DFT results

crystal; functional; total magnetic moment per atom [μ_B/atom]
K2NiF4-type Sr2MoO4; DFT (r2SCAN); 0.00